When Ag2MgCr2O8 (Amm2) is calculated with r²SCAN, the conduction-band effective mass is 2.90 mₑ.
We ran r²SCAN+rVV10 on BiK2Rb (Fm-3m) and found that its conduction-band effective mass is 0.12 mₑ.
When titanium diphosphate (C2/c) is calculated with r²SCAN, the conduction-band effective mass is 4.60 mₑ.
We ran r²SCAN on CaAs2O6 (C2/c) and found that its conduction-band effective mass is 0.47 mₑ.
We ran r²SCAN on Rb3HoAs2O8 (P-3m1) and found that its conduction-band effective mass is 0.45 mₑ.
When scolecite (CaAl2Si3O10·3H2O) is calculated with r²SCAN, the conduction-band effective mass is 0.52 mₑ.
When C2H4N8O2Rb2 (P2_1/c) is calculated with r²SCAN+rVV10, the conduction-band effective mass is 6.30 mₑ.
When TlHgMnCl5 (C2/c) is calculated with r²SCAN+U+rVV10, the conduction-band effective mass is 1.80 mₑ.
When C10H11Cl2NO2 (Pc) is calculated with r²SCAN+rVV10, the conduction-band effective mass is 17.00 mₑ.
When U3CdNa4N8 (R-3m) is calculated with r²SCAN, the conduction-band effective mass is 4.20 mₑ.
When AcLa2Rb3Te6 (C2/m) is calculated with r²SCAN+rVV10, the conduction-band effective mass is 0.57 mₑ.
When MnZnBr4 (R-3m) is calculated with r²SCAN+U+rVV10, the conduction-band effective mass is 0.82 mₑ.